Calculations on a neutral vacant Te site ($\mathrm{Va_{Te}}$) in CdMg$_{3}$S$_{3}$Te [P3m1] (32 atoms per supercell, pure elements as reference) with PET-MAD-S 1.6 (machine-learned potential) yield a ΔE$_{f}$ of 3.29 eV.
With LDA, we obtain for a sheet of SnSSe [P3m1] (3 layers) (remark: doubtful) a VBM depth below vacuum of 6.11 eV.
With LDA, we obtain for Au replacing Pd ($\mathrm{Au_{Pd}}$) (8-fold site) in CaPd$_{5}$ [P6/mmm] (site fraction 1/30) a density of electronic states g(E) within roughly 0.4 eV on either side of the Fermi level of 0.802 states/eV per atom.
With revPBE, we obtain for an isolated sheet of In$_{2}$GaSe$_{4}$ a density of electronic states g(E) within roughly 0.4 eV on either side of the Fermi level of 0.362 states/eV per atom.
Calculations on Zn3TeO2 [Cmc21] with MACE-MPA-0 (machine-learned potential) yield a Debye characteristic temperature from elastic data of 280.1 K.
Calculations on Fe replacing Co ($\mathrm{Fe_{Co}}$) (next to 9 Co and 3 Ni) in Co$_{3}$Ni$_{2}$Cu [P$\bar{3}$m1] (x_Fe = 16.7%) with PBE yield a density of electronic states g(E) within roughly 0.4 eV on either side of the Fermi level of 1.035 states/eV per atom, a spin polarisation near the Fermi level of -63.01 %, a total spin magnetic moment of the cell of 13.25 μB and a largest single-site spin moment (m$_{max}$) of 2.590 μB.
Calculations on Y$_{2}$CaSe$_{4}$ [Fd$\bar{3}$m] with HSE06@PBE yield a theoretical energy band gap of 3.17 eV.
Calculations on the HgZnTe$_{2}$(11$\bar{2}$0) surface [P3m1] (8.9 Å thick film) with RPBE+D3(BJ) yield an EA of 3.48 eV.
Calculations on CdZnO2 [P3m1] with HSE03 yield a theoretical smallest direct gap of 1.205 eV.
Calculations on HfZrTiNi$_{3}$Sn$_{3}$ [Cm] with SevenNet-0 (machine-learned potential) yield a cell volume per atom of 18.7 Å³ per atom.
With rigid-ion Morse (force field), we obtain for SnGeO$_{4}$ [I$\bar{4}$m2] a cell volume per atom of 11.7 Å³ per atom.
With MACE-MPA-0 (machine-learned potential), we obtain for Eu3Zn6As4P2 [C2/m] a cell volume per atom of 21.4 Å³ per atom.